Calculated properties

| Crystal | Symmetry | Case | Theory | Remark | Result |
|---|---|---|---|---|---|
| H2 adsorbed on Al-terminated γ-TiAl(110) precovered with 17.5 Al per nm² | - | periodic surface cell of 1.37 square nanometres | RPBE//rev-vdW-DF2 | the same calculation in rev-vdW-DF2 missed its lab check on clean surfaces; an adsorbed state may be short-lived | adsorption energy (negative if bound) 0.00 eV; change in adsorption energy from the clean surface (positive if weaker) 0.00 eV |
| 4H-SiC | No. 186 | Mg(Si)-P(Si) complex, 4H polytype, charge 0, spin 1/2, on the quasi-cubic site of Si and the quasi-cubic site of Si, about C1 symmetry, nucleus: Mg with 4 C at 2.06 to 2.19 Å, part of the defect, 2.19 Å from the atom with the most spin | PBEsol on HSE06 geometries | - | quadrupole coupling eQVzz/h of ²⁵Mg 12.3 MHz; net spin on the atom (in its Voronoi cell) 0.042 electrons |
| alpha-Al2O3 | R-3c | Ca on Al's site next to Zn on Al's site, charge -1, spin 1/2, about C1 symmetry, nucleus: Ca with 6 O at 2.08 to 2.34 Å, part of the defect, 4.11 Å from the atom with the most spin | HSE | - | quadrupole coupling eQVzz/h of ⁴³Ca -4.71 MHz; field-gradient asymmetry η 0.35; net spin on the atom (in its Voronoi cell) 0.014 electrons; net s spin on the atom (in its PAW sphere) 0.003 electrons; net p spin on the atom (in its PAW sphere) 0.006 electrons; net d spin on the atom (in its PAW sphere) 0.008 electrons |
| Zn2SiO4 in the amorphous state | - | reaction Zn-O + H2 → Zn-H + H-O of one molecule with one Zn-O bond, one reaction site selected for a low transition state, bond length 3.36 Å, 3 O on the attacked Zn, 1 Si and 2 Zn on the leaving O, angles to that bond at O of 65°, 113° and 139° | rev-vdW-DF2 on r2SCAN+rVV10 geometries | barely checked against measurements; a learned potential made the glass; other bonds change too; probably about 0.2 eV too low, to judge by coupled cluster on molecules; the search is unsure in glasses with a metal; reducing the cations instead may be far more favourable; the attacked bond doesn't fully break; a higher saddle may lie on the way; counted from a lower form of the glass | transition-state energy (relative to the free gas and the empty glass) 0.05 eV |
| substitutional Zn on the Mo site in amorphous MoN | - | averaged over the different sites | PBEsol on r2SCAN geometries | not checked against measurements; a learned potential made the glass | substitution energy (against bulk Zn and bulk Mo) 1.64 eV |
| antiparallel bilayer of Bi2Se3 sliding from AbCaB CbAcB to AbCaB AcBaC stacking | - | anion positions in capital letters, lowest atomic plane first | optB86b-vdW | not checked against measurements | lattice constant (fixed at the lone layer's) 4.131 Å; change in the electrostatic potential step (vacuum above minus below) -48.4 mV; switchable 2D polarization (half the magnitude of the change in the vertical dipole per area) 0.214 pC/m; 2D elastic constant C11 of one layer 65.8 N/m; 2D elastic constant C12 of one layer 17.8 N/m |
| amorphous In-Ga-Zn-O (In:Ga:Zn = 1:3:6) | - | Zn atom (with a share of the trapped electrons; neighbours O at 2.03, 2.06 and 2.07 Å; nearest metal Ga at 2.56 Å; 1.42 Å from the defect) at an O vacancy (charge 0; the missing O was bonded to 1 Ga and 3 Zn; nearest metals Zn at 1.4 Å, Ga at 1.6 Å, Zn at 2.4 Å, Zn at 2.6 Å and Zn at 3.3 Å) | HSE06 ΔSCF on r2SCAN geometries | not checked against measurements; a learned potential made the glass; includes a lasting rearrangement of the glass | core-level Zn 2p binding-energy shift (relative to its element's mean in the defect-free film) -0.01 eV |
| triclinic Ge4Se3S | No. 2 | point defect Sn(S), alloy with an ordered atomic arrangement | DD-RSH-CAM | a lower state may be missing; a charge may not be stable | zero phonon line (hole capture at charge -1) 0.80 eV; relaxation energy (hole capture at charge -1) 0.19 eV; mean phonon energy (hole capture at charge -1) 16 meV; lower bound on the Huang Rhys factor (hole capture at charge -1) 11.4; classical barrier to nonradiative capture (hole capture at charge -1) 0.49 eV; emission peak if radiative (hole capture at charge -1) 0.61 eV |
| amorphous HfO2 surface with an OH density of 6.7 nm⁻² | - | etch step *Hf + *OH + HCl(g) → *Hf-Cl + H2O(g) (HCl turning OH into H2O), in-plane supercell area: 1.19 nm2 | transition-state theory on HSE06-D3(BJ)//r2SCAN+rVV10 | not checked against measurements; a barrierless path may exist; a higher saddle may lie on the way; a lower path may exist; one patch of a glass that a learned potential made; the products lie above the transition state; the saddle covers only a later part of the step | log10 of the rate of crossing the barrier in s⁻¹ (from the gas at 1 Torr, per free site, 600 °C) 4.5; log10 of the rate constant of crossing the barrier in s⁻¹ (from the start of the path, 25 °C) 11.2; log10 of the rate constant of crossing the barrier in s⁻¹ (from the start of the path, 250 °C) 11.6; log10 of the rate constant of crossing the barrier in s⁻¹ (from the start of the path, 600 °C) 11.8 |
| tetragonal GaAlSb2 | No. 115 | point defect Y(Ga), alloy with an ordered atomic arrangement | r2SCAN+rVV10 with HSE06 band edges | - | only stable charge 0.00 e |
| the reaction Cu(hfac)(vtms)(g) + 5/2 H2(g) + 4 O2(g) → Cu(s) + vtms(g) + 5 CO2(g) + 6 HF(g) | - | hfac: hexafluoroacetylacetonate, vtms: vinyltrimethylsilane, SiC5H12 | r2SCAN+rVV10//rev-vdW-DF2 | this method missed its lab check, putting depositions too far uphill | electronic reaction energy -18.81 eV; reaction free energy with each gas at 1 bar (200 °C) -21.91 eV; reaction free energy with each gas at 1 bar (300 °C) -22.61 eV; reaction free energy with each gas at 1 bar (400 °C) -23.31 eV |
| Ta(CH3O)4(NH2)* → Ta(CH3O)4* + NH2* on the N-terminated ε-TaN(10-11) surface | - | - | harmonic transition-state theory on rev-vdW-DF2 | this method missed its lab check on barriers; a bond is so stretched that an adsorbate may be little more than its pieces | log10 of the forward rate constant in s⁻¹ (200 °C) 6.8; log10 of the forward rate constant in s⁻¹ (300 °C) 7.9; log10 of the forward rate constant in s⁻¹ (400 °C) 8.8 |
| Mo2C | Pbcn | Pd migration by the vacancy mechanism, on Mo's site, paired with a vacancy of Mo, axes a < c < b | optB86b-vdW on r2SCAN geometries | not checked against measurements | solute-vacancy binding energy (positive if they attract) 0.43 eV |
| the transition state of the gas-phase protolysis Mo(CH2CHCH2)Cp(CO)2 + HBr → MoCpBr(CO)2 + CH3CHCH2 | - | singlet path | ωB97X-D3(BJ) | - | magnitude of the imaginary frequency 957 cm-1; Mo-H distance (additional bond between the two reactants) 2.20 Å; Mo-H Mayer bond order (additional bond between the two reactants) 0.17; total Hirshfeld charge on the first reactant's atoms 0.41 e |
| reaction 2 WOCl4(g) + 3 SiH4(g) → W(s) + WO2Cl2(g) + 3 SiCl2(g) + 6 H2(g) | - | - | optB88-vdW//rev-vdW-DF2 | this method missed its lab check, putting depositions too far uphill | electronic reaction energy 1.52 eV; reaction free energy with each gas at 1 bar (200 °C) -2.03 eV; reaction free energy with each gas at 1 bar (300 °C) -2.69 eV; reaction free energy with each gas at 1 bar (400 °C) -3.37 eV |
| reaction Sc(Me-amd)3* → Sc(CH3NC(CH3)NCH2)(Me-amd)2* + H* on Al/Sc-terminated Al3Sc(111) precovered with 10.3 Sc per nm² | - | 2.03 nm² cell, Me-amd: N,N'-dimethylacetamidinate | rev-vdW-DF2 | this method missed its lab check on clean surfaces' barriers; the surface itself rearranges; the barrier may be too high, as the path starts above the reactants' lowest state | activation barrier from the adsorbed reactant 0.61 eV |
| single-layer CuBiP2S6 with the CuInP2S6 structure | - | paraelectric phase, on the ferroelectric lattice | r2SCAN+rVV10 | not checked against measurements | energy relative to the polar form 249.23 meV per 10-atom cell |
| gaseous SnEt2 | - | name: diethyltin | G0W0@ωB97X-D3(BJ)//ωB97X-D3(BJ) | not checked against measurements | binding energy of occupied level 2 (counted from the highest, with levels of like energy grouped) 9.2 eV; binding energy of occupied level 3 (counted from the highest, with levels of like energy grouped) 12.2 eV; binding energy of occupied level 4 (counted from the highest, with levels of like energy grouped) 12.5 eV; binding energy of occupied level 5 (counted from the highest, with levels of like energy grouped) 12.6 eV; binding energy of occupied level 6 (counted from the highest, with levels of like energy grouped) 12.8 eV; binding energy of occupied level 7 (counted from the highest, with levels of like energy grouped) 13.4 eV |
| clean (0001) surface of ruthenium | - | C atom (bonded to 2 H, N and C; one of 6 alike) of intact adsorbed Ta(NtBu)(NEt2)3, surface concentration Γ = 0.63 nm⁻² | r2SCAN+rVV10 | - | shortest bond length C-H 1.08 Å; longest bond length C-H 1.10 Å; bond length C-N 1.48 Å; bond length C-C 1.52 Å; height above the adsorbate-free surface's top heavy atom 3.3 Å |
| α-cristobalite SiO2(101) with 4.9 single silanols per nm² | - | band of the C-H stretch of CH2 bonded to C and N (the 2nd highest in wavenumber of 3 such; one mode per cell) at the reacting site after the step O-H* + SiMe3(NC4H8) → O-SiMe2(NC4H8)* + CH4, 1.6 nm² cell | rev-vdW-DF2 | such values missed their lab check in r2SCAN+rVV10; the product may have lower forms | harmonic wavenumber 2991 cm-1 |
| Al replacing Si at the N-terminated wurtzite AlN(000-1)/C54 TiSi2(001) coincidence interface | - | solute on the Si sublattice 0.8 Å from the interface plane, one solute atom per 0.79 nm² of interface, 4:9 surface-cell coincidence, in-plane rotation of 0.1°, in-plane strains of 2.5% and 1.9% in AlN, a the shortest and c the longest lattice vector | r²SCAN | not checked against measurements; an idealized interface, with no sites tried inside the AlN | segregation energy from a substitutional site in bulk TiSi2 (negative if bound) -0.58 eV |
| one Cl atom replacing one O atom in amorphous In-Ga oxide (In:Ga atomic ratio 3:1) | - | E_F = E_C, relative to ½Cl2 and ½O2, O site with In neighbors at 2.15, 2.16, 2.17 and 2.21 Å in the pristine host | r²SCAN | a learned potential made the glass; not checked against measurements; one site in one model; includes a lasting rearrangement of the glass | formation energy (charge +1) 1.72 eV |
| bare NiSi(010), in the setting Pnma, whose b is the shortest axis | - | intact adsorbed HfCp(NMe2)3, coverage 0.44 per nm² | r2SCAN on r2SCAN+rVV10 geometries | the thin slab distorts; the surface is metastable, as it has a lower form | work function with the adsorbate 3.63 eV |
| interstitial Cl in amorphous In-Ga-Zn-O with an In:Ga:Zn atomic ratio of 3:2:1 | - | mean value over the sites | HSE06 + transition-state theory with r2SCAN prefactors | a learned potential made the glass; not checked against measurements; a lower hop is often missed; one hop doesn't show how mobile it is | log10 of the lowest-barrier hop's rate per second (charge -1, Cl moves to another place, at 100 °C) -5.0; log10 of the lowest-barrier hop's rate per second (charge -1, Cl moves to another place, at 250 °C) 0.1; log10 of the lowest-barrier hop's rate per second (charge -1, Cl moves to another place, at 400 °C) 2.9 |
| amorphous In-Ga-Zn oxide (In:Ga:Zn = 1:1:4) | - | 84 O atoms, defect-free, quenched sample 5 | HSE06 on r2SCAN geometries | such values missed their lab check; a learned potential made the glass | mean size of the quadrupole coupling C_Q of ¹⁷O (over all) 3.32 MHz; mean size of the quadrupole coupling C_Q of ¹⁷O (over the 27 bonded to 3 metals) 4.68 MHz; mean size of the quadrupole coupling C_Q of ¹⁷O (over the 57 bonded to 4 metals) 2.68 MHz |
| cubic Y2O3 | No. 206 | N(O)-Si(Y) complex, charge state +2, C1 symmetry | r²SCAN | - | mean distance from Si to 3 O neighbours (for the defect's Si) 1.677 Å; bond length N-O (at the defect) 1.601 Å; net spin moment 0 μB |
| tetragonal ZrSiO4 | No. 141 | F(O)-La(Zr) complex, charge -1, spin 1/2, about Cs symmetry, nucleus: F with 1 Si at 1.65 Å, 1 Zr at 2.38 Å and 1 La at 2.54 Å, part of the defect, 2.38 Å from the atom with the most spin | HSE | this charge is never the stable one; in a test radical the isotropic part was over 25% off the all-electron value | principal ¹⁹F hyperfine value (smallest in size) 13.7 MHz; principal ¹⁹F hyperfine value (middle in size) -18.4 MHz; principal ¹⁹F hyperfine value (largest in size) -23.6 MHz; core-polarization part of the isotropic ¹⁹F hyperfine coupling -6.01 MHz |
| zinc-blende BP | F-43m | interstitial Pt | r2SCAN with HSE06 band edges | a lower state may be missing; spin-orbit coupling matters here, and is left out; less sure for a partly filled d or f shell | transition level above valence band (+1/0) 0.53 eV; transition level below conduction band (+1/0) 1.43 eV |
| borosilicate glass with four B to 15 Si (modelled as Si30B8O72) | - | reaction Si-O + HCl → Si-Cl + H-O of one molecule with one Si-O bond, at one 1.62 Å bond picked as typical, with the attacked Si bonded to 4 O, and the leaving O to 2 Si at an angle of 130° to the bond | r2SCAN on r2SCAN+rVV10 geometries | the same calculation in r2SCAN+rVV10 missed its lab check on reaction energies; the glass is a bond-switching model | reaction energy (from the free gas and the empty glass, negative if favourable) 1.04 eV |
| SiH2Cl2* → SiHCl2* + H* step on Si-terminated Mo3Si(110) at a CO precoverage of 3.0 nm⁻² | - | periodic surface cell of 1.35 square nanometres | RPBE//rev-vdW-DF2 | an adsorbed state may be short-lived; it may split as it lands | activation barrier from the adsorbed reactant 0.19 eV |
| CuAu-type InGaAs2 | - | Si(In)-V(In) complex, In and Ga in alternate (001) planes (the real alloy is mostly random), charge -1, Cs symmetry, local vibrational mode: the highest of 3 | PBEsol at r2SCAN's lattice | - | harmonic wavenumber (64-site cell, one k-point) 343 cm-1 |
| yttrium at the coincidence-lattice interface of copper (111) with the (0001) face of β-phase Si3N4 | - | 1 solute per 0.50 nm², 9:1 surface unit cell match, twist angle 0°, Si3N4 strain -0.3% and -0.3% | r²SCAN | not checked against measurements; an idealized interface, with no sites tried inside the Si3N4; may not be fully relaxed; the conductor would break within itself first; the fracture surfaces are metastable | free-surface segregation energy from a substitutional site in bulk Cu (negative if bound) (solute on the Cu fracture surface) -2.65 eV |